At the PBE+D3(BJ) level, Au (space group Fm-3m) shows a C44 of 37.99 GPa, a Hill-averaged Poisson ratio of 0.425, a longitudinal wave velocity of the polycrystalline aggregate of 3.232 km s⁻¹, a S-wave velocity of the polycrystalline material of 1.169 km s⁻¹ and a Debye temperature from elastic wave velocities of 152.2 K. When it is measured, the C44 is 41.5 GPa (fcc, single crystal, 298 K), the Poisson's ratio is 0.4 (298 K), the longitudinal speed of sound is 3281 m/s (fcc, 293 K), the transverse speed of sound is 1200 m/s (293 K, hard-drawn) and the Debye temperature is 178 K (fcc, 298 K, calorimetric). At the GW (G0W0@PBEsol) level, rhombohedral PbSiO₃ (space group R32) shows a theoretical electronic band gap of 1.3 eV. According to PBEsol+U, monoclinic TaNbO₅ (space group Pm) (remark: doubtful) has an electron effective mass of 0.51 m₀. At the LDA level, hexagonal WSSe (space group P6̄m2) (under biaxial strain of -1% in the (0001) plane) shows a m_h* (harmonic average over directions) of 0.763 m₀. At the PBE level, tetragonal ZrNbCN (space group P4mm) (ε_[001] = -3%, uniaxial) shows a density of states within about 0.4 eV of the Fermi energy of 0.372 states/eV per atom, an elastic strain energy of 20.98 meV/atom and an applied uniaxial stress (σ > 0 for tension) of -20.23 GPa. According to PET-OMAD-S (machine-learned potential), Hf3Ti2Ga3 (space group P63/mcm) (+2.4% biaxial strain in the (0001) plane) has an average volume per atom of 18 Å3/atom. At the LDA level, hexagonal NaNbSe₂ (space group P6₃/mmc) ((0001)-plane biaxial strain: +2.4%, cell clamped out of plane) shows an electron effective mass of 0.55 m₀. According to PBEsol, tetragonal TaO₂F (space group P4/mmm) (ε_[110] = +0.75%, uniaxial) has an average Poisson strain of -0.261 %.